Formula	Space group	Method	Result
TiF4	C2/c	r2SCAN+rVV10	titanium electric field gradient (Vzz) -2.29 ×10²¹ V/m²; η of the EFG at Ti 0.40; Ti quadrupolar coupling constant CQ (absolute value) 13.7 MHz; max. NQR freq. (Ti) 2.88 MHz
Hf2Sn	Cmmm	r²SCAN	tin electric field gradient (Vzz) 5.73 ×10²¹ V/m²; η of the EFG at Sn 0.90
InPaV2O8	I-4	r²SCAN	indium electric field gradient (Vzz) 3.84 ×10²¹ V/m²; η of the EFG at In 0.00; In quadrupolar coupling constant CQ (absolute value) 71.8 MHz; max. NQR freq. (In) 12.0 MHz
Sc3HfZn8	P3m1	r²SCAN	hafnium electric field gradient (Vzz) 0.78 ×10²¹ V/m²; η of the EFG at Hf 0.00; Hf quadrupolar coupling constant CQ (absolute value) 63.4 MHz; max. NQR freq. (Hf) 13.6 MHz
SrMg8Rh4	I4/mmm	r²SCAN	strontium electric field gradient (Vzz) 2.02 ×10²¹ V/m²; η of the EFG at Sr 0.00; Sr quadrupolar coupling constant CQ (absolute value) 14.9 MHz; max. NQR freq. (Sr) 2.49 MHz; rhodium electric field gradient (Vzz) -14.8 ×10²¹ V/m²; η of the EFG at Rh 0.12
Sc3MgAl2	P4/mmm	r²SCAN	magnesium electric field gradient (Vzz) 0.82 ×10²¹ V/m²; η of the EFG at Mg 0.00; Mg quadrupolar coupling constant CQ (absolute value) 3.94 MHz; max. NQR freq. (Mg) 1.18 MHz; aluminum electric field gradient (Vzz) -0.57 ×10²¹ V/m²; η of the EFG at Al 0.00
C20H12CuN2O4	C2/c	r2SCAN+rVV10	nitrogen electric field gradient (Vzz) -5.47 ×10²¹ V/m²; η of the EFG at N 0.01; N quadrupolar coupling constant CQ (absolute value) 2.70 MHz; max. NQR freq. (N) 2.03 MHz; copper electric field gradient (Vzz) -4.36 ×10²¹ V/m²; η of the EFG at Cu 0.01
In2Sn2Te5	C2/m	r2SCAN+rVV10	indium electric field gradient (Vzz) -8.70 ×10²¹ V/m²; η of the EFG at In 0.16; In quadrupolar coupling constant CQ (absolute value) 162 MHz; max. NQR freq. (In) 27.0 MHz; tin electric field gradient (Vzz) 2.42 ×10²¹ V/m²; η of the EFG at Sn 0.34
CsNiBr3	P63/mmc	r2SCAN+U+rVV10	cesium electric field gradient (Vzz) 3.88 ×10²¹ V/m²; η of the EFG at Cs 0.00; Cs quadrupolar coupling constant CQ (absolute value) 0.322 MHz; max. NQR freq. (Cs) 0.069 MHz; nickel electric field gradient (Vzz) 0.25 ×10²¹ V/m²; η of the EFG at Ni 0.03
CsBeAsO4	Pna21	r²SCAN	cesium electric field gradient (Vzz) 10.4 ×10²¹ V/m²; η of the EFG at Cs 0.92; Cs quadrupolar coupling constant CQ (absolute value) 0.863 MHz; max. NQR freq. (Cs) 0.168 MHz; beryllium electric field gradient (Vzz) -0.081 ×10²¹ V/m²; η of the EFG at Be 0.98
IrPd3Al4	R3	r²SCAN	palladium electric field gradient (Vzz) 4.25 ×10²¹ V/m²; η of the EFG at Pd 0.19; Pd quadrupolar coupling constant CQ (absolute value) 67.8 MHz; max. NQR freq. (Pd) 20.2 MHz
Ba2SnS4	Ama2	r2SCAN+rVV10	tin electric field gradient (Vzz) 3.44 ×10²¹ V/m²; η of the EFG at Sn 0.14
CuMnOSe	P4/nmm	r²SCAN	selenium electric field gradient (Vzz) -1.91 ×10²¹ V/m²; η of the EFG at Se 0.22
PbAs2O6	P63/mcm	r²SCAN	oxygen electric field gradient (Vzz) -11.6 ×10²¹ V/m²; η of the EFG at O 0.78; O quadrupolar coupling constant CQ (absolute value) 7.20 MHz; max. NQR freq. (O) 1.98 MHz
TlCuPuBr5	C2/c	r2SCAN+U	thallium electric field gradient (Vzz) 14.6 ×10²¹ V/m²; η of the EFG at Tl 0.20; copper electric field gradient (Vzz) -0.58 ×10²¹ V/m²; η of the EFG at Cu 0.44; Cu quadrupolar coupling constant CQ (absolute value) 3.10 MHz; max. NQR freq. (Cu) 1.60 MHz
Y3PdAl3Sn2	P-62m	r²SCAN	yttrium electric field gradient (Vzz) -1.15 ×10²¹ V/m²; η of the EFG at Y 0.79; palladium electric field gradient (Vzz) -1.22 ×10²¹ V/m²; η of the EFG at Pd 0.00; Pd quadrupolar coupling constant CQ (absolute value) 19.5 MHz; max. NQR freq. (Pd) 5.84 MHz
HfTi2AlC	P4/mmm	r²SCAN	carbon electric field gradient (Vzz) 0.33 ×10²¹ V/m²; η of the EFG at C 0.00
PaZrBr5	P21/m	r2SCAN+rVV10	zirconium electric field gradient (Vzz) 8.69 ×10²¹ V/m²; η of the EFG at Zr 0.57; Zr quadrupolar coupling constant CQ (absolute value) 37.0 MHz; max. NQR freq. (Zr) 10.5 MHz
Ta2Pd	Fmmm	r²SCAN	tantalum electric field gradient (Vzz) 5.88 ×10²¹ V/m²; η of the EFG at Ta 0.14; Ta quadrupolar coupling constant CQ (absolute value) 451 MHz; max. NQR freq. (Ta) 96.4 MHz; palladium electric field gradient (Vzz) 2.63 ×10²¹ V/m²; η of the EFG at Pd 0.36
ScRh6SiAs3	P-6m2	r²SCAN	scandium electric field gradient (Vzz) -1.03 ×10²¹ V/m²; η of the EFG at Sc 0.00; Sc quadrupolar coupling constant CQ (absolute value) 5.46 MHz; max. NQR freq. (Sc) 1.17 MHz; silicon electric field gradient (Vzz) -0.35 ×10²¹ V/m²; η of the EFG at Si 0.00
Sr2NdSbO6	P21/c	r²SCAN	strontium electric field gradient (Vzz) -5.08 ×10²¹ V/m²; η of the EFG at Sr 0.11; Sr quadrupolar coupling constant CQ (absolute value) 37.4 MHz; max. NQR freq. (Sr) 6.23 MHz; antimony electric field gradient (Vzz) 1.19 ×10²¹ V/m²; η of the EFG at Sb 0.98
CaFeP2O7	P-1	r2SCAN+U	calcium electric field gradient (Vzz) 3.86 ×10²¹ V/m²; η of the EFG at Ca 0.37; Ca quadrupolar coupling constant CQ (absolute value) 3.81 MHz; max. NQR freq. (Ca) 0.805 MHz; iron electric field gradient (Vzz) 17.7 ×10²¹ V/m²; η of the EFG at Fe 0.33
Cu2ZnSI2	Cmc21	r2SCAN+rVV10	iodine electric field gradient (Vzz) 6.32 ×10²¹ V/m²; η of the EFG at I 0.10; I quadrupolar coupling constant CQ (absolute value) 105 MHz; max. NQR freq. (I) 31.5 MHz
Ba2ZnAsP	Pmmn	r2SCAN+rVV10	barium electric field gradient (Vzz) 2.23 ×10²¹ V/m²; η of the EFG at Ba 0.76; Ba quadrupolar coupling constant CQ (absolute value) 12.7 MHz; max. NQR freq. (Ba) 6.95 MHz; zinc electric field gradient (Vzz) 12.5 ×10²¹ V/m²; η of the EFG at Zn 0.10
CuReO4	I41cd	r²SCAN	copper electric field gradient (Vzz) -2.32 ×10²¹ V/m²; η of the EFG at Cu 0.90; Cu quadrupolar coupling constant CQ (absolute value) 12.3 MHz; max. NQR freq. (Cu) 6.96 MHz; rhenium electric field gradient (Vzz) -4.34 ×10²¹ V/m²; η of the EFG at Re 0.25
Y4AsP3	Cmmm	r²SCAN	arsenic electric field gradient (Vzz) 0.20 ×10²¹ V/m²; η of the EFG at As 0.18; As quadrupolar coupling constant CQ (absolute value) 1.54 MHz; max. NQR freq. (As) 0.773 MHz
Nb5B2S2	Cmce	r²SCAN	boron electric field gradient (Vzz) 0.35 ×10²¹ V/m²; η of the EFG at B 0.46; B quadrupolar coupling constant CQ (absolute value) 0.348 MHz; max. NQR freq. (B) 0.180 MHz; sulfur electric field gradient (Vzz) 3.88 ×10²¹ V/m²; η of the EFG at S 0.66
C13H13NO2	P-1	r2SCAN+rVV10	nitrogen electric field gradient (Vzz) -9.16 ×10²¹ V/m²; η of the EFG at N 0.15; N quadrupolar coupling constant CQ (absolute value) 4.53 MHz; max. NQR freq. (N) 3.56 MHz
Na3GdI3Br3	R3	r2SCAN+rVV10	gadolinium electric field gradient (Vzz) 0.40 ×10²¹ V/m²; η of the EFG at Gd 0.00; Gd quadrupolar coupling constant CQ (absolute value) 12.4 MHz; max. NQR freq. (Gd) 6.19 MHz; iodine electric field gradient (Vzz) 12.9 ×10²¹ V/m²; η of the EFG at I 0.80
Mg3Rh3In2	Pmmm	r²SCAN	indium electric field gradient (Vzz) -3.22 ×10²¹ V/m²; η of the EFG at In 0.38; In quadrupolar coupling constant CQ (absolute value) 60.1 MHz; max. NQR freq. (In) 9.90 MHz
Sr2CuTeS5	Cmc21	r²SCAN	copper electric field gradient (Vzz) 3.50 ×10²¹ V/m²; η of the EFG at Cu 0.40; Cu quadrupolar coupling constant CQ (absolute value) 18.6 MHz; max. NQR freq. (Cu) 9.55 MHz; tellurium electric field gradient (Vzz) -12.6 ×10²¹ V/m²; η of the EFG at Te 0.63
C13H19NO3	P-1	r2SCAN+rVV10	nitrogen electric field gradient (Vzz) -7.50 ×10²¹ V/m²; η of the EFG at N 0.17; N quadrupolar coupling constant CQ (absolute value) 3.71 MHz; max. NQR freq. (N) 2.94 MHz